| formula | space group | system | theory | remark | E_vac − E_CBM [eV] |
|---|---|---|---|---|---|
| PdNd₄O₇ | P1̄ | (31̄0) slab, terminated by O over O, Nd₃Pd₂O₅ (out of Nd₆Pd₂O₁₀), Nd, O and O, from the bulk band edges | HSE06 hybrid DFT | 4f levels left out | 2.69 |
| ThTi2O6 | C2/c | (31-1) surface, ending in 2 O over O, from the bulk band edges | HSE06 hybrid DFT | - | 2.94 |